Simulation summary

Ni diffusion along the Σ9 (221)[1-10] symmetric tilt grain boundary in fcc Ag was studied in DFT-PBEsol (remark: the same calculation in r2SCAN missed its lab check), where its excess energy of Ni on a substitutional site over the most favorable Ni configuration there equals 0.00 eV and its relative energy of the Ni interstitial or interstitialcy, referenced to the most stable Ni state there equals 0.26 eV. Within RPBE, Ni grain-boundary diffusion in fcc Cu along the Σ5 (210)[001] symmetric tilt boundary (remark: the same calculation in r2SCAN missed its lab check) is found to have an excess energy of Ni on a substitutional site over the most favorable Ni configuration there of 0.00 eV, a relative energy of the substitutional Ni–vacancy pair on Cu sites, referenced to the most stable Ni state there of 0.37 eV and a relative energy of the Ni interstitial or interstitialcy, referenced to the most stable Ni state there of 0.27 eV.